Calculations on tetragonal ordered Cd0.25Zn0.75Pt [I4/mmm, No. 139] with DFT-PBEsol yield a V/N of 14.7 Å3/atom.